Calculated properties

- PbCu₂SiS₄ (I4̄2m): DFT-r2SCAN net moment 0.00 μB per atom
- La₂C₂Te (C2/m): r2SCAN+rVV10 net moment 0.00 μB per atom
- Sr₂InN (Cmcm): DFT-r2SCAN net moment 0.00 μB per atom
- LiBaRh₄ (P6̄m2): DFT-r2SCAN net moment 0.00 μB per atom
- CsZrNi2P2 (P-3m1): DFT-r2SCAN net moment 0.00 μB per atom
- Ni2Be (I4/mmm): DFT-PBE net moment 0.00 μB per atom
- TiTeSe₄ (C2/m): optB86b-vdW net moment 0.00 μB per atom
- PbGe₃O₆ (P3̄): HSE06+D3 net moment 0.00 μB per atom